Simulation summary

According to vdW-DF2, ZnMg₃Se₄ (#215) has a bulk modulus of 44 GPa. At the GGA-PBEsol level, wurtzite germanium carbide shows a bulk modulus of 186 GPa. At the SevenNet-0 (machine-learned potential) level, Pb₂MgCaSr₂ (#26) ((1+1) SL) shows a bulk modulus of 31 GPa. At the PET-OMat-S (machine-learned potential) level, Al₂CrMnV₄ (#47) ((2+2) SL) shows a bulk modulus of 144 GPa. According to PET-OMAD-S (machine-learned potential), WVTa₄ (#47) ((1+1) SL) has a bulk modulus of 188 GPa. At the EAM (force field) level, hcp metallic silver (#194) shows a bulk modulus of 105 GPa. In the lab, Ag (Fm-3m) shows a bulk modulus of 101 GPa. According to r²SCAN, In₂AsP (#123) ((1+1) SL) has a bulk modulus of 77 GPa. At the PET-OMat-S (machine-learned potential) level, AlNi₂ZrY (#44) shows a bulk modulus of 107 GPa. According to PET-OMat-S (machine-learned potential), TaWCo8Cu2 (P-4m2) (1 + 1 superlattice) has a bulk modulus of 191 GPa. At the SevenNet-l3i5 (machine-learned potential) level, FeNi4 (I4/m) shows a bulk modulus of 173 GPa. At the GGA-PBEsol level, CaSn2S3 (P-3m1) shows a bulk modulus of 61 GPa. At the SevenNet-l3i5 (machine-learned potential) level, InAlGa₂O₄ (#166) ((1+1) SL) shows a bulk modulus of 54 GPa. According to MEAM (force field), Co₂Fe₃Mn₃ (#25) ((1+1) SL) has a bulk modulus of 178 GPa. According to PET-OMAD-S (machine-learned potential), Au₂Li₂SeS (#38) ((1+1) SL) has a bulk modulus of 27 GPa. According to PET-OMAD-S (machine-learned potential), Zr₃ScP₂ (#107) has a bulk modulus of 125 GPa. At the GGA-PBEsol level, Ni₂Co₂ZrMg (#44) ((1+1) SL) shows a bulk modulus of 172 GPa. At the EAM (force field) level, TiWTa₂ (#123) shows a bulk modulus of 185 GPa. At the GGA-PBEsol level, Zn₂Cu₂Ge (#164) shows a bulk modulus of 110 GPa. At the MACE-MPA-0 (machine-learned potential) level, zirconium orthogermanate (#65) shows a bulk modulus of 196 GPa. As measured, ZrGeO4 (I41/a) has a bulk modulus of 238 GPa. At the EAM (force field) level, Co₄ZrMg (#216) shows a bulk modulus of 158 GPa. According to PET-OMat-S (machine-learned potential), Mo₂CrTiC₂N₂ (#156) ((1+1) SL) has a bulk modulus of 318 GPa. At the PET-OMat-S (machine-learned potential) level, Cs2MoI6 (P-3m1) shows a bulk modulus of 6 GPa. At the PET-OMAD-S (machine-learned potential) level, Cd2SeS (P3m1) (1 + 1 superlattice) shows a bulk modulus of 55 GPa. At the PET-MAD-S 1.6 (machine-learned potential) level, Al₄RuOs (#14) ((2+2) SL) shows a bulk modulus of 167 GPa. At the EAM (force field) level, Pt₂Ni₃Co₃ (#47) ((1+1) SL) shows a bulk modulus of 200 GPa. According to PET-OMat-S (machine-learned potential), FeCoNiPt (Pm) (2 + 2 superlattice) has a bulk modulus of 136 GPa. According to r²SCAN, PtIr₃Ba₂ (#166) has a bulk modulus of 137 GPa. At the GGA-PBEsol level, FeCu₃Se₂S₂ (#111) ((2+2) SL) shows a bulk modulus of 39 GPa. According to r²SCAN, GaAlN₂ (#156) ((3+3) SL) has a bulk modulus of 204 GPa. According to PET-OMAD-S (machine-learned potential), GaAlZnV (#25) ((2+2) SL) has a bulk modulus of 123 GPa. At the r²SCAN level, ScCsO₂ (#166) shows a bulk modulus of 102 GPa. At the GAM level, Pb₂SeS (#123) ((1+1) SL) shows a bulk modulus of 42 GPa.